Computed values

Crystal  System  Functional  Remark  Result
amorphous SiO2 with 4.1 OH per nm², carrying the product of O-H* + RuCp2 → O-Ru(C5H5)* + CpH  reaction Ru(C5H5)* + H2 → RuH(C5H5)* + H* (with that H on an atom that held the fragment), 1.45 nm² cell, gas at 10 Pa  transition-state theory on r2SCAN+rVV10  not checked against measurements; one patch of a glass that a learned potential made; the precursor's own reaction is doubtful; the product can fall back, so it assumes a further step that takes 1 s; the slab has a lower form  log10 of the net rate per site in s⁻¹, ignoring competing reactions (150 °C) -16.5; log10 of the net rate per site in s⁻¹, ignoring competing reactions (250 °C) -15.4; log10 of the net rate per site in s⁻¹, ignoring competing reactions (350 °C) -14.7; log10 of the net rate per site in s⁻¹, ignoring competing reactions (450 °C) -14.1
bare W(110)  reaction [C6H13S]* + MoCl5 → Cl* + [C6H13S]MoCl4 at a full inhibitor layer of hexanethiol (bound by HexSH → C6H13S* + ½ H2; 6.1 per nm²), less one molecule per cell,, 1.48 nm² cell, gas at 10 Pa  transition-state theory on rev-vdW-DF2//r2SCAN+rVV10  not checked against measurements; each molecule is taken to wait as the bound ion; from a constrained structure, not a true saddle; the adsorbed precursor is ionized, so this holds only at about one per cell; the reference layer relaxed to a lower form; the top may be a constrained point on the way into the layer; with estimated vibrations  log10 of the net rate per site in s⁻¹, ignoring competing reactions (250 °C) -22.0; log10 of the net rate per site in s⁻¹, ignoring competing reactions (400 °C) -12.5; log10 of the net rate per site in s⁻¹, ignoring competing reactions (550 °C) -6.4